DFT results

With HSE06 on r2SCAN geometries, we obtain for a Ga atom (bonded to 4 O; 3.95 Å from the defect) at an O vacancy (charge +2; the missing O was bonded to 2 In and 1 Ga; nearest metals In at 2.2 Å, Ga at 2.3 Å, In at 2.4 Å, In at 3.3 Å and Ga at 3.6 Å) in amorphous InGaZnO4 of low density (5.53 g/cm³) (remark: such values missed their lab check; a learned potential made the glass; the sign means little, as η is near 1) a ⁷¹Ga NMR quadrupolar coupling parameter C_Q of -10.7 MHz.